First-principles data

crystal & case & theory & remark & result \\
\hline
isolated neutral C–Y atom pair & lowest electronic state found, relative to the separate atoms & scalar-relativistic ωB97M-V & not checked against measurements & interaction energy ΔE_int at 1.5 Å -0.408 eV; interaction energy ΔE_int at 1.6 Å -1.796 eV \\
isolated neutral O–Tl atom pair & lowest electronic state found, relative to the separate atoms & scalar-relativistic PBE0 & not checked against measurements & interaction energy ΔE_int at 0.5 Å 1014.1 eV; interaction energy ΔE_int at 0.6 Å 562.7 eV; interaction energy ΔE_int at 0.7 Å 325.8 eV \\
isolated neutral Li–Ir atom pair & lowest electronic state found, relative to the separate atoms & scalar-relativistic MP2 & not checked against measurements & interaction energy ΔE_int at 0.125 Å 9560.6 eV; interaction energy ΔE_int at 0.15 Å 6792.6 eV; interaction energy ΔE_int at 0.2 Å 3744.2 eV; interaction energy ΔE_int at 0.25 Å 2278.8 eV; interaction energy ΔE_int at 0.3 Å 1491.7 eV; interaction energy ΔE_int at 0.35 Å 1019.3 eV \\
isolated neutral F–Mg atom pair & lowest electronic state found, relative to the separate atoms & scalar-relativistic CCSD(T) & not checked against measurements; the basis may hold a barely bound electron too tightly & interaction energy ΔE_int at 0.125 Å 5766.8 eV \\
an isolated pair of neutral He and Ge atoms & lowest electronic state found, relative to the separate atoms & scalar-relativistic r2SCAN & not checked against measurements & interaction energy ΔE_int at 2.2 Å 0.099 eV; interaction energy ΔE_int at 2.4 Å 0.043 eV \\
isolated neutral Co–Ta atom pair & lowest electronic state found, relative to the separate atoms & scalar-relativistic PBE0 & not checked against measurements; lacks spin-orbit coupling, which matters here & interaction energy ΔE_int at 1.6 Å 2.118 eV; interaction energy ΔE_int at 1.8 Å -0.691 eV; interaction energy ΔE_int at 2 Å -1.575 eV \\
an isolated pair of neutral Zn and Hf atoms & lowest electronic state found, relative to the separate atoms & scalar-relativistic ωB97M-V & not checked against measurements & interaction energy ΔE_int at 0.35 Å 7644.0 eV; interaction energy ΔE_int at 0.4 Å 5139.6 eV; interaction energy ΔE_int at 0.45 Å 3584.7 eV; interaction energy ΔE_int at 0.5 Å 2569.7 eV; interaction energy ΔE_int at 0.6 Å 1376.9 eV; interaction energy ΔE_int at 0.7 Å 748.5 eV \\
isolated neutral Ti–Pt atom pair & lowest electronic state found, relative to the separate atoms & scalar-relativistic LDA & not checked against measurements & interaction energy ΔE_int at 0.7 Å 690.1 eV; interaction energy ΔE_int at 0.8 Å 394.3 eV; interaction energy ΔE_int at 0.9 Å 231.1 eV \\
an isolated pair of neutral Zn and Pd atoms & lowest electronic state found, relative to the separate atoms & scalar-relativistic PBE0 & not checked against measurements & interaction energy ΔE_int at 2.2 Å -1.032 eV \\
isolated neutral Si–Br atom pair & lowest electronic state found, relative to the separate atoms & scalar-relativistic r2SCAN & not checked against measurements & interaction energy ΔE_int at 1.1 Å 61.87 eV; interaction energy ΔE_int at 1.2 Å 40.61 eV; interaction energy ΔE_int at 1.3 Å 25.61 eV; interaction energy ΔE_int at 1.4 Å 15.22 eV; interaction energy ΔE_int at 1.5 Å 8.172 eV; interaction energy ΔE_int at 1.6 Å 3.471 eV \\
isolated neutral Ca–Te atom pair & lowest electronic state found, relative to the separate atoms & scalar-relativistic Hartree-Fock & not checked against measurements & interaction energy ΔE_int at 0.25 Å 10692.4 eV; interaction energy ΔE_int at 0.3 Å 6985.8 eV; interaction energy ΔE_int at 0.35 Å 4714.9 eV; interaction energy ΔE_int at 0.4 Å 3317.4 eV; interaction energy ΔE_int at 0.45 Å 2417.9 eV; interaction energy ΔE_int at 0.5 Å 1815.9 eV \\
isolated neutral Sb–Au atom pair & lowest electronic state found, relative to the separate atoms & scalar-relativistic LDA & not checked against measurements & interaction energy ΔE_int at 1.5 Å 33.32 eV; interaction energy ΔE_int at 1.6 Å 19.87 eV; interaction energy ΔE_int at 1.8 Å 5.477 eV; interaction energy ΔE_int at 2 Å -0.449 eV; interaction energy ΔE_int at 2.2 Å -2.663 eV; interaction energy ΔE_int at 2.4 Å -3.249 eV \\
isolated neutral S–Ca atom pair & lowest electronic state found, relative to the separate atoms & scalar-relativistic MP2 & not checked against measurements; less sure, as one determinant describes the pair poorly & interaction energy ΔE_int at 1.3 Å 23.67 eV \\
isolated neutral S–Mn atom pair & lowest electronic state found, relative to the separate atoms & scalar-relativistic MP2 & not checked against measurements & interaction energy ΔE_int at 1.8 Å -1.626 eV \\
isolated neutral Al–K atom pair & lowest electronic state found, relative to the separate atoms & scalar-relativistic LDA & not checked against measurements & interaction energy ΔE_int at 1.5 Å 11.41 eV; interaction energy ΔE_int at 1.6 Å 8.079 eV; interaction energy ΔE_int at 1.8 Å 4.157 eV; interaction energy ΔE_int at 2 Å 2.073 eV; interaction energy ΔE_int at 2.2 Å 0.878 eV; interaction energy ΔE_int at 2.4 Å 0.198 eV \\
an isolated pair of neutral V and Kr atoms & lowest electronic state found, relative to the separate atoms & scalar-relativistic PBE0 & not checked against measurements & interaction energy ΔE_int at 2 Å 2.386 eV; interaction energy ΔE_int at 2.2 Å 1.012 eV; interaction energy ΔE_int at 2.4 Å 0.425 eV; interaction energy ΔE_int at 2.6 Å 0.183 eV; interaction energy ΔE_int at 2.8 Å 0.084 eV; interaction energy ΔE_int at 3 Å 0.042 eV \\